Calculated properties

Crystal & Symmetry & Case & Method & Remark & Result \\
\hline
a free-standing (-111) film of 2 cation layers cut from monoclinic (P21/c) ZrO2 & - & in-plane lattice relaxed, with areas as cut, bare & r2SCAN+rVV10 & not checked against measurements & surface energy (mean of both faces) 1.24 J/m²; energy relative to the bulk monoclinic (P21/c) phase 860.5 meV per cation; magnitude of the difference between its faces' vacuum levels 0.00 eV \\
free-standing slab model of the anatase (I41/amd) TiO₂ (101) surface containing 4 cation layers & - & 2×1 cell, with 1 × (O replaced by 2 F) on each face per 39 Å² cell & r2SCAN on r2SCAN+rVV10 geometries & not checked against measurements & surface energy (mean of both faces, relative to the crystal and free HF and H2O at 0 K) 0.05 J/m²; energy change from the bare film (per O replaced by 2 F, taking up HF and giving off H2O, negative if favorable) -1.494 eV; magnitude of the difference between its faces' vacuum levels 0.00 eV \\
freestanding (100)-oriented Hf₀.₅Zr₀.₅O₂ thin film 6 cation layers thick, cut from the ferroelectric orthorhombic Pca2_1 phase & - & polar along c, Hf and Zr ordered in alternate layers, after adsorption of 3 H₂O on each face of the 26 Å² cell & HSE06 on r2SCAN+rVV10 geometries & the same calculation in r2SCAN+rVV10 missed its lab check & surface energy (mean of both faces, relative to the crystal and free H2O at 0 K) -0.32 J/m²; energy change from the bare film (per H2O taken up, negative if favorable) -0.936 eV \\
isolated slab with 6 metal-atom layers built from bulk antipolar Pbca HfO₂ in the (010) orientation & - & Miller indices referred to a 10.0 × 5.2 × 5.0 Å cell, under -1.5% biaxial strain, clean surfaces & LDA on r2SCAN+rVV10 geometries & not checked against measurements & surface energy (mean of both faces, relative to the equally strained crystal) 2.16 J/m²; energy relative to the bulk monoclinic (P21/c) phase without strain 577.2 meV per cation; energy of the equally strained crystal that it was cut from relative to the bulk monoclinic (P21/c) phase without strain 29.2 meV per cation; magnitude of the difference between its faces' vacuum levels 0.00 eV \\
cubic Ir (iridium) & Fm3̄m & (111) surface & RPBE//rev-vdW-DF2 & not checked against measurements & surface energy 2.02 J/m² \\
a free-standing (0001) film of 4 cation layers cut from wurtzite (P63mc) ZnO & - & 2×2 cell, with 1 × (O²⁻ added on the positive face and O²⁻ taken off on the negative face) per 36 Å² cell & PBEsol on r2SCAN+rVV10 geometries & not checked against measurements & surface energy (mean of both faces) 1.45 J/m²; energy relative to the bulk wurtzite (P63mc) phase 408.5 meV per cation; vacuum level at the polarization's positive face minus that at its negative face -0.12 eV \\
a free-standing (0001) film of 8 cation layers cut from α (corundum, R-3c) Al2O3 & - & indexed on a 4.8 × 4.8 × 13.0 Å cell, with 1 NH3 taken up on each face per 20 Å² cell & LDA on r2SCAN+rVV10 geometries & not checked against measurements & surface energy (mean of both faces, relative to the crystal and free NH3 at 0 K) 0.79 J/m²; energy relative to the bulk α (corundum, R-3c) phase and free NH3 at 0 K 119.7 meV per cation; energy change from the bare film (per NH3 taken up, negative if favorable) -1.513 eV \\